According to r²SCAN, the (0 1 0) facet of monoclinic CuGaSeS [Cc] (GaSeS termination above Cu) has a calculated E_g,surf of 0.90 eV.
According to r²SCAN, the (1 0 0) facet of tetragonal CsSbClF3 [I-42m] (a half layer of F termination above a half layer of F and Sb2Cl) has a calculated E_g,surf of 4.10 eV.
At the r²SCAN level, the (0 0 1) facet of Ruddlesden–Popper Na2Gd2Ti3O10 (Na termination above O) shows a calculated E_g,surf of 2.57 eV.
According to r²SCAN, the (1 1 0) facet of novgorodovaite (Ca2(C2O4)Cl2·2H2O) (Ca termination above OH) has a calculated E_g,surf of 4.07 eV.
At the r²SCAN level, the (1 0 0) facet of monoclinic Ca3AlN3 [P21/c] (Ca termination above Ca and N) shows a calculated E_g,surf of 0.94 eV.
At the r²SCAN level, the (13-44) facet of rhombohedral LiSbS2 [R-3] (0.333333 Li (out of LiSbS2) termination above Li0.666667SbS2 (out of LiSbS2) and LiSbS2) shows a calculated E_g,surf of 1.41 eV.
At the r²SCAN+rVV10 level, the (0 0 1) facet of orthorhombic Nb(S2)(P2S6) [Cmce] (S termination above 2 S) shows a calculated E_g,surf of 1.55 eV.
At the r²SCAN+U level, the (10-10) facet of trigonal SrNi2F6 [P-31m] (a half layer of SrF2 termination above Ni) shows a calculated E_g,surf of 4.34 eV.
At the r²SCAN level, the (0 1 0) facet of orthorhombic ZnF2 [Pbcn] (2 F termination above Zn) shows a calculated E_g,surf of 4.43 eV.
According to r²SCAN+rVV10, the (10-10) facet of hexagonal SrAs [P-62m] (Sr termination above 2 As, Sr and Sr2As2) has a calculated E_g,surf of 0.00 eV.
According to r²SCAN+rVV10, the (111) surface of TlI [Cmcm] (ending in I over Tl) has a calculated E_g,surf of 2.40 eV.
At the r²SCAN level, the (0001) facet of hexagonal BiTa7O19 [P-6c2] (a half layer of O termination above O) shows a calculated E_g,surf of 3.19 eV.
According to r²SCAN, the (1 1 -1) facet of wolframite-type InVO4 (2 O termination above O) has a calculated E_g,surf of 1.98 eV.
According to r²SCAN+rVV10, the (0 1 0) facet of triclinic C2H5KN3O3PS2 [P-1] (H termination above HO) has a calculated E_g,surf of 3.66 eV.
According to r²SCAN+U, the (0001) facet of ilmenite-type NiMnO3 [R-3] (Ni termination above 3 O) has a calculated E_g,surf of 2.22 eV.
According to r²SCAN, the (0001) surface of alpha-AlF3 [R-3c] (ending in half a plane of F over Al) has a calculated E_g,surf of 6.41 eV.